| Formula | Space group | System | Method | Remark | Result |
|---|---|---|---|---|---|
| NbWMo2S8 | P3m1 | - | DFT-LDA | doubtful | electronic density of states near the Fermi level (within about 0.4 eV) 0.188 states/eV per atom |
| ZrFePdSi2 | I-4m2 | W substituting for Zr, 1 in 5 | DFT (PBE) | - | electronic density of states near the Fermi level (within about 0.4 eV) 0.623 states/eV per atom |
| Zn2Pt | #225 | - | DFT (PBEsol) | - | electronic density of states near the Fermi level (within about 0.4 eV) 0.316 states/eV per atom |
| SnNbS4 | #156 | vanadium-for-Nb substitution, 1 in 4 | rev-vdW-DF2 | - | electronic density of states near the Fermi level (within about 0.4 eV) 0.315 states/eV per atom; DOS spin polarization near E_F 21.76 %; net spin magnetisation per cell 2.499 μB; largest local magnetic moment (spin contribution) 1.607 μB |
| WKO3 | #221 | - | DFT (r2SCAN) | - | electronic density of states near the Fermi level (within about 0.4 eV) 0.199 states/eV per atom |
| Mo2W2Ge3Si5 | #38 | Sn-for-W substitution (SnW) (next to 3 Ge and 7 Si), 25% Sn | DFT (PBE) | - | electronic density of states near the Fermi level (within about 0.4 eV) 0.352 states/eV per atom |
| FeNi | #166 | Zn-for-Ni substitution (ZnNi), 1 in 16 | DFT (PBEsol) | - | electronic density of states near the Fermi level (within about 0.4 eV) 1.072 states/eV per atom; DOS spin polarization near E_F -38.69 %; net spin magnetisation per cell 48.83 μB; largest local magnetic moment (spin contribution) 2.433 μB |
| NiPtGeSi | #31 | Ga-for-Pt substitution (GaPt), 1 in 8 | DFT (r2SCAN) | - | electronic density of states near the Fermi level (within about 0.4 eV) 0.299 states/eV per atom |
| Sn2GeC | #115 | - | DFT (PBEsol) | - | electronic density of states near the Fermi level (within about 0.4 eV) 0.205 states/eV per atom; formation energy referenced to the F-43m phases of SnGe and SnC 237.8 meV atom⁻¹ |
| VSiC2 | #156 | Ga-for-Si substitution (Ga_Si) (site 2 of 2), 1 in 8 | r2SCAN+SOC | doubtful: the average over energy may be far from the value at the Fermi level itself, and can even change the other way | electronic density of states near the Fermi level (within about 0.4 eV) 0.366 states/eV per atom |
| Zr3N2 | #167 | Sn-for-Zr substitution (SnZr), 8.33% Sn | DFT (PBEsol) | - | electronic density of states near the Fermi level (within about 0.4 eV) 0.463 states/eV per atom |
| Si2CGe | Pm | neutral C vacancy (site 2 of 3), 24-atom cell | DFT-LDA | - | electronic density of states near the Fermi level (within about 0.4 eV) 0.195 states/eV per atom |
| InNi2Sc2 | #127 | neutral Sc antisite on the In site (ScIn), 30-atom cell | MS2 | doubtful: the average over energy may be far from the value at the Fermi level itself, and can even change the other way | electronic density of states near the Fermi level (within about 0.4 eV) 0.698 states/eV per atom |
| BiIn7 | #187 | Pb-for-In substitution (PbIn) (site 3 of 3), 14.3% Pb | DFT (PBEsol) | doubtful: the k-mesh, or the interpolation on it, may be too coarse | electronic density of states near the Fermi level (within about 0.4 eV) 0.501 states/eV per atom |
| Al3Cu | #12 | Sn-for-Al substitution (SnAl) (next to 8 Al and 4 Cu), 1 in 27 | DFT (PBEsol) | - | electronic density of states near the Fermi level (within about 0.4 eV) 0.343 states/eV per atom |
| AgZr3 | #221 | neutral O interstitial defect (O_i), 32-atom cell | PW91 | - | electronic density of states near the Fermi level (within about 0.4 eV) 1.173 states/eV per atom |
| MgMn6SnGe5 | P-6m2 | - | DFT (PBEsol) | - | electronic density of states near the Fermi level (within about 0.4 eV) 0.668 states/eV per atom; DOS spin polarization near E_F -3.96 %; largest local magnetic moment (spin contribution) 2.049 μB; formation energy referenced to the P6/mmm phases of MgMn6Sn6 and MgMn6Ge6 25.29 meV atom⁻¹ |
| WSTe | P3m1 | P substituting for Te (site 1 of 4), 1 in 12 | PBE+D3(BJ) | doubtful | electronic density of states near the Fermi level (within about 0.4 eV) 0.184 states/eV per atom |
| MoVSTe3 | #156 | neutral Te monovacancy (v_Te) (site 1 of 3), 24-atom cell | DFT-LDA | - | electronic density of states near the Fermi level (within about 0.4 eV) 0.460 states/eV per atom; net spin magnetisation per cell 0.001 μB; largest local magnetic moment (spin contribution) 0.000 μB |
| Mo3ReS8 | Pmm2 | - | r2SCAN+D3(BJ) | - | electronic density of states near the Fermi level (within about 0.4 eV) 0.257 states/eV per atom |
| Na2CuTiS4 | P-6m2 | Ta substituting for Ti, 1 in 4 | AM05 | doubtful | electronic density of states near the Fermi level (within about 0.4 eV) 0.516 states/eV per atom |
| Al2CuCo | #123 | neutral Cu antisite on the Co site (CuCo), 32-atom cell | PW91 | - | electronic density of states near the Fermi level (within about 0.4 eV) 0.401 states/eV per atom; DOS spin polarization near E_F -1.92 %; largest local magnetic moment (spin contribution) 0.236 μB |
| HfWCN | P3m1 | neutral C-on-N antisite, 36-atom cell | DFT (r2SCAN) | - | electronic density of states near the Fermi level (within about 0.4 eV) 0.384 states/eV per atom |
| Mo6SbS8 | R-3 | neutral S vacancy (next to 4 Mo), 30-atom cell | DFT (PBE) | - | electronic density of states near the Fermi level (within about 0.4 eV) 0.459 states/eV per atom |